Simulation summary

PET-OMat-S (machine-learned potential) run on U2Sb2BiAs [No. 115] finished: mixing energy relative to USbBi and USbAs in the P4/nmm structure = 10.94 meV per atom